Crystal, Case, Method, Remark, ⁷¹Ga NMR quadrupolar coupling parameter C_Q [MHz]
amorphous form of InGaZnO4, "Ga atom (bonded to 4 O; 3.31 Å from the defect) at an O vacancy (charge +2; the missing O was bonded to 1 In, 1 Ga and 1 Zn; nearest metals Ga at 2.3 Å, In at 2.5 Å, Zn at 2.7 Å, Ga at 2.7 Å and Ga at 3.2 Å)", LAK on r2SCAN geometries, such values missed their lab check; a learned potential made the glass, 25.3
amorphous form of Ga2O3, "Ga atom (bonded to 5 O at 1.85 to 2.23 Å), undefected host, quenched structure no. 3", r2SCAN with semicore states, such values missed their lab check; a learned potential made the glass, -18.8